Simulation summary

crystal & system & method & remark & E$_{TS}$ relative to the separated reactants [eV] & energy barrier with respect to the adsorbed state [eV] \\
\hline
pristine Mo(110) & reaction HfCl4 → HfCl4* (between the inhibitors) at a full inhibitor layer of trimethoxy(propyl)silane (bound by Si(nPr)(OMe)3 → SiC5H13O2* + CH2O* + ½ H2; 2.0 per nm²), 1.54 nm² cell & r2SCAN+rVV10 & not checked against measurements; the inhibitors move aside, over an unknown barrier; the top may be a constrained point on the way into the layer & -0.05 & 0.44 \\